Q: What does r²SCAN on r²SCAN+rVV10 geometries give for a surface Hf atom (bonded to 6 O, and to F of the adsorbate; 3.3 Å below the adsorbate-free surface's top heavy atom; one of 2 alike) beside intact adsorbed TaF5 on amorphous HfO<sub>2</sub> with 6.7 OH groups/nm² (at a coverage of 0.84/nm²) (remark: one small patch, and a learned potential made the glass)?
A: The net Bader charge of the hafnium atom in the ground state is 2.64 e and the Q<sub>Bader</sub> of Hf (final state, incl. core-hole charge) is 2.80 e.